Simulation summary

Compound, Case, Functional, Result
"the first intermediate in the aqueous cleavage of the Si-N bond of SiF-NH at a corner of the cage Si4(NH)6, whose other corners bear H (a cluster model of silicon nitride) by F⁻", "3 further explicit waters, etchant at 1 mol/L, associative path; at this point: adduct", B3LYP-D4/C-PCM, Si–N distance to the leaving group 1.858 Å
third intermediate in the aqueous cleavage of the Si-N bond of Si(NH2)F2-NH2 (a cluster model of silicon nitride) by HF, "3 further explicit waters, etchant at 1 mol/L, associative path; at this point: adduct", B3LYP-D4/C-PCM, Si–N distance to the leaving group 1.926 Å; interatomic distance between Si and O in the new bond 1.617 Å; bond angle between the newly attached and departing groups 90 °